DFT results

crystal; symmetry; system; functional; remark; result
α-cristobalite SiO2(101) surface with 4.9 single silanol groups per nm²; -; "band of the O-H stretch of weakly hydrogen-bonded OH bonded to Si (the lower in wavenumber of 2 such; one mode per cell) at the reacting site after the step O-SiMe3* + ZnEt2 → O-ZnEt* + SiMe3Et (earlier: SiMe3(NMe2) binds at O-H and loses NMe2 as HNMe2), in-plane cell area of 1.6 nm²"; DFT-PBEsol; "not checked against measurements; the product may have lower forms; rough, from few k-points"; infrared intensity (per cell, summed over both in-plane directions) 740 km/mol
hydroxylated m-HfO2(-111) surface with terminal OH, bridging OH and H2O coverages of 2.3, 2.3 and 2.3 nm⁻²; -; "N atom (in C9H17N2Zr; bonded to 2 C and Zr; N-C 1.45 Å, N-Zr 2.10 Å) of the adsorbed product of the step O-H* + ZrCp(NMe2)3 → O-Zr(C5H5)(NMe2)2* + HNMe2, at a coverage of 0.76/nm²"; r2SCAN ΔSCF on r2SCAN+rVV10 geometries; "its lab check passed, but had no case like this; the product may have lower forms"; core-level N 1s binding energy (from the vacuum level of the adsorbate-free surface, calibrated to one measured line) 401.98 eV
Ru; P63/mmc; C-P pair (interstitial C and P on Ru's site), 96-site supercell, 3.48 Å apart, sharing 3 host neighbours, C beside 6 Ru; DFT-r2SCAN; -; "change in the relaxation volume on pairing 0.1 Å³; largest displacement of a host atom 0.14 Å; Bader charge of C -0.84 e; shortest C-Ru distance 1.99 Å; Bader charge of P -0.33 e; shortest P-Ru distance 2.54 Å"